Simulation summary

At the r2SCAN+rVV10 level, Hf(NEtMe)4 adsorbed on α-cristobalite SiO2(101) with 4.9 single silanols per nm² (adsorbed without dissociation, 0.61/nm²) (remark: at best metastable, as a reacted form is lower in r2SCAN+rVV10) shows a smallest H-acceptor separation among surface-donated O-H···N hydrogen bonds of 1.62 Å, a maximum adsorption-induced Hf–N bond length change of 0.104 Å and a maximum adsorption-induced C–N bond length change of 0.017 Å.
According to r2SCAN+rVV10, SiMe3(NHSiMe3) adsorbed on hydroxylated α-Al2O3(0001), with 15.3 bridging OH per nm² (adsorbed without dissociation, 0.73/nm²) has a minimum H-bond length, adsorbate N-H···O (H···acceptor distance) of 2.27 Å and a maximum adsorption-induced N–H bond length change of 0.011 Å.
At the r2SCAN+rVV10 level, iPrOH adsorbed on β-Si3N4(0001) with 6.0 F and 6.0 NH per nm² (adsorbed without dissociation, 0.67/nm²) shows a minimum H-bond length, adsorbate O-H···F (H···acceptor distance) of 1.84 Å and a maximum adsorption-induced C–O bond length change of 0.012 Å.
According to r2SCAN+rVV10, TiCl4 on TiN(111) with surface NH groups at full coverage in the next nitrogen lattice positions (adsorbed without dissociation, 1.08/nm²) (remark: an idealized termination) has a smallest H-acceptor separation among surface-donated N-H···Cl hydrogen bonds of 2.56 Å and a maximum adsorption-induced Ti–Cl bond length change of 0.087 Å.
According to r2SCAN+rVV10, Hf(MeCp)2Me(OMe) adsorbed on Si(100)-(2×1), with one OH and one H on each dimer, and every OH on the same side of the row (coverage 0.42 per nm², intact) has a closest H···O hydrogen-bonding contact, surface O-H as donor of 1.74 Å, a maximum adsorption-induced Hf–O bond length change of 0.102 Å, a maximum adsorption-induced C–O bond length change of 0.038 Å and a maximum adsorption-induced Hf–C bond length change of -0.038 Å.